Calculated properties

Crystal; Space group; Case; Theory; Remark; Result
AlIn₃O₁₆W₄; #2; -; EV93; -; near-Fermi-level density of states (DOS, window half-width ≈ 0.4 eV) 0.421 states/eV per atom
magnesium orthogermanate; #55; -; HISS; -; me* 0.36 m_e
Cs3Ag3P2; R-3m; -; PBEsol; -; atomic volume 30.3 Å^3/atom
YbCdGe; P31m; neutral Cd-on-Ge antisite (next to 6 Cd and 3 Yb), 27-atom cell, from the pure elements; PET-OMat-S (machine-learned potential); -; defect formation energy -0.05 eV
ReSTe; P-1; sheet, 2 layers; rVV10; -; cleavage energy Ecl 0.47 J/m²
Y2ZnSn; P21/m; (010) surface, 6.3 Å film; HSE06; -; near-Fermi-level density of states (DOS, window half-width ≈ 0.2 eV) 0.681 states/eV per atom
Fe₅Rh; -; (100)-oriented film, approximately 13 Å thick; PBEsol; -; work function 4.03 eV
NaCuClI; P3m1; -; DD-RSH-CAM; -; "calculated largest energy gap near the Fermi level 4.816 eV; calculated energy of the lowest unoccupied state relative to the highest occupied state 4.816 eV"
ScSe; P-6m2; -; HSE06; -; "near-Fermi-level density of states (DOS, window half-width ≈ 0.2 eV) 1.114 states/eV per atom; avg. Fermi velocity vF 2.986 10⁵ m/s"
Ge₂HfNi₂; #129; -; LDA; -; near-Fermi-level density of states (DOS, window half-width ≈ 0.4 eV) 0.468 states/eV per atom
Sc4BiSe3; Pmmm; neutral Se interstitial, 32-atom cell; LDA; -; near-Fermi-level density of states (DOS, window half-width ≈ 0.4 eV) 0.539 states/eV per atom
HfSe₃Tl₂; #11; two-dimensional crystal, 2-layer; HISS+SOC; -; calculated VBM–CBM gap 1.12 eV
wakefieldite (yttrium orthovanadate); -; Rh substitutional on Y, 1 out of 6; r2SCAN; -; "total magnetic moment per cell 4 μ_B; largest local magnetic moment (spin contribution) 2.707 μ_B"
Hg₂S₂Te₃Zn₃; #44; -; PBEsol; -; calculated VBM–CBM gap 0.00 eV
CaYNi2As2; P-3m1; -; AM05; -; enthalpy of formation -0.96 eV per atom
In3As2Sb; Pmm2; neutral In vacancy (site 3 of 4), 24-atom cell, from the pure elements; vdW-DF3-opt1; doubtful: it includes the strain energy of another functional's geometry; defect formation energy 2.28 eV
indium(III) telluride; #167; (101̄1) surface, 9.2 Å thin film; rMS-RPBEl; -; E_vac − E_CBM 4.73 eV
Au₂CuNi₃Sn₂; #6; neutral antisite Cu on the Ni sublattice (site 3 of 3), supercell size: 32 atoms, reference: pure elements; r2SCAN; doubtful: it includes the strain energy of another functional's geometry; defect formation energy 0.15 eV
Au₃Ba₂GeSn₄; #115; neutral Au vacancy (5-fold site), supercell size: 30 atoms, reference: pure elements; AM05; doubtful: it includes the strain energy of another functional's geometry; defect formation energy 1.26 eV
Hf6ZrC3N4; C2/m; -; AM05; -; near-Fermi-level density of states (DOS, window half-width ≈ 0.4 eV) 0.209 states/eV per atom
Nb₂O₈TiW; #65; (010) surface, 6.9 Å thin film; r2SCAN; -; surface energy 1.06 J/m²
Hg₂SeTe₅Zn₄; #8; neutral Zn vacancy (site 3 of 4), supercell size: 36 atoms, reference: pure elements; LAK; doubtful: it includes the strain energy of another functional's geometry; defect formation energy 2.43 eV
Pb₄Se₃Te; #123; -; HSE06; -; calculated VBM–CBM gap 0.53 eV
KRbS₄Sb₂; #5; (100) surface, 11.4 Å thin film; HSE06; -; E_vac − E_CBM 2.81 eV